DFT results

Compound & Symmetry & Method & Result & experiment \\
\hline
Ba2Nb7O8F2 & I4/mmm & r2SCAN & mean surface energy of the equilibrium shape 0.57 J/m²; share of the equilibrium shape on its main form of face 66 %; flatness of the equilibrium shape 4.08; elongation of the equilibrium shape 1; sphericity of the equilibrium shape 0.65; formation energy of a 5 nm particle -2.474 eV per atom & - \\
monoclinic Sc$_{4}$Hf$_{4}$C$_{6}$Bi & P2/m & r2SCAN & volume 16.0 Å³ per atom & - \\
rhombohedral La$_{5}$Ba$_{2}$As$_{3}$S$_{4}$ & R$\bar{3}$m & r2SCAN & energy of formation -2.19 eV per atom & - \\
Li2BaCaAl2N4 & P21/c & r2SCAN & density 3.92 g/cm³; energy above competing phases 73 meV/atom; cohesive energy 4.44 eV/atom & - \\
rhombohedral ordered AgMg$_{0.5}$Cd$_{0.5}$I$_{3}$ & R3 & HSE06 & calculated least direct gap 3.17 eV; density 4.85 g/cm³; energy above competing phases 39 meV/atom & - \\
CuAu-ordered In$_{0.5}$Al$_{0.5}$As(110) slab & - & r2SCAN & surface energy 0.92 J/m² & - \\
LiMgGeS3 & P-31m & HSE06 & calculated band gap 3.20 eV & LiMgGeS3 (phase not stated): band gap 3.18 eV \\
tetragonal Ba$_{3}$B$_{14}$ & P4/mmm & r²SCAN+rVV10 & density 4.34 g/cm³; energy above competing phases 24 meV/atom; cohesive energy 6.05 eV/atom; states at Fermi level 0.05 per eV per atom & - \\
Sr2CuO2Cl & R-3m & r2SCAN & bulk modulus 56 GPa & - \\
CsCa23Zr3TaO32 & Fmm2 & r²SCAN0 & volume 14.7 Å³ per atom & - \\
tetragonal iron(II) oxide (FeO) & I$\bar{4}$m2 & r²SCAN+U & shear modulus 29 GPa; Young's modulus 80 GPa & FeO (cubic, Fm-3m): shear modulus 46.8 GPa (single crystal, isotropic average from single-crystal constants, nonstoichiometric wüstite, zero-pressure value of linear fit, GHz ultrasonic interferometry) \\
rhombohedral AlLaSi$_{2}$S$_{6}$ & R3 & r2SCAN & net moment 0.00 μB per atom & - \\